Computed values

Compound	Symmetry	System	Functional	Remark	Cd 3d BE shift vs. pristine crystal [eV]
zinc-blende CdTe	F$\bar{4}$3m, no. 216	nearest-neighbor V$_{Te}$–V$_{Te}$ pair, charge +2, atom: Cd with 1 Cd at 2.76 Å and 2 Te at 3.01 Å, part of the defect	HSE06 ΔSCF on r2SCAN geometries	such values missed their lab check, which had only other elements	0.28